We ran DFT-HSE06 on a Rh atom occupying a Si lattice site in 4H-SiC (4H polytype, charge -1, spin 1, on the hexagonal site of Si, about Cs symmetry, nucleus: C with 4 Si at 1.87 to 1.89 Å, 4.77 Å from the atom with the most spin, mean of 2 alike) (remark: the ground state is unsure) and found that its ¹³C hyperfine A-tensor eigenvalue closest to zero is 7.69 MHz, its principal ¹³C hyperfine coupling constant of intermediate magnitude is 7.70 MHz, its ¹³C hyperfine tensor eigenvalue with the largest absolute value is 10.0 MHz and its core polarisation term of the ¹³C isotropic HFCC is -0.57 MHz.